Computed values

formula & space group & case & method & remark & result \\
\hline
CsBi2 & Fd-3m & Pb substituting for Bi, 1 in 16 & r2SCAN & doubtful: it includes the strain energy of another functional's geometry & ΔE$_{sub}$ 0.02 eV \\
cubic ReO$_3$ & - & point defect W$_{Re}$, on 1 of 8 sublattice sites & r2SCAN & doubtful & ΔE$_{sub}$ -2.62 eV \\
Ba2 S5 Te1 & Cmm2 & - & PBE & doubtful: the cell and its end members may not have kept one structure & alloy formation enthalpy from the P-421m parent compounds BaTe$_3$ and BaS$_3$ -2.555 meV per atom \\
Cd1 Pb1 Te2 & R-3m & point defect Cl$_{Te}$, on 1 of 14 sublattice sites & PBE & - & ΔE$_{sub}$ -0.96 eV \\
Ge2 Hf1 O16 Si1 Sn4 & Fmmm & - & PBEsol & - & calculated bandgap energy 1.39 eV \\
(001) rock salt AgCl surface & - & d$_{slab}$ = 8.2 Å & PW91 & doubtful: it includes the strain energy of another functional's geometry & surface energy γ 0.11 J m-2 \\
Mo1 Se1 Te1 & Pm & point defect Sb$_{Te}$ (site 3 of 4), with 25% antimony & r²SCAN+D3(BJ) & - & DOS near E$_F$ (about ±0.4 eV) 0.406 states/eV per atom \\
Ti3MoAl8 & Amm2 & - & r2SCAN & - & DOS near E$_F$ (about ±0.4 eV) 0.489 states/eV per atom \\
vysotskite (PdS) & P42/m & neutral Pd vacancy (site 2 of 3), 32-atom cell, Pd-rich & PBEsol & doubtful: it includes the strain energy of another functional's geometry & defect formation energy 2.48 eV \\
(001) N5 Ti4 Zr1 surface & I4/m & d$_{slab}$ = 4.3 Å & PBEsol & - & avg. NN distance r$_{NN}$ 2.073 Å; slab thickness between the outermost nuclei 2.257 Å; min. internuclear distance 2.056 Å \\
(100) As1 Nb1 P1 Ta1 surface & Imm2 & d$_{slab}$ = 5.0 Å & LDA & - & work function Φ 4.84 eV \\
Al1 Sb1 & - & thin film exposing the (100) face, ~14 Å thick & r²SCAN+rVV10 & doubtful & DOS near E$_F$ (about ±0.2 eV) 0.375 states/eV per atom \\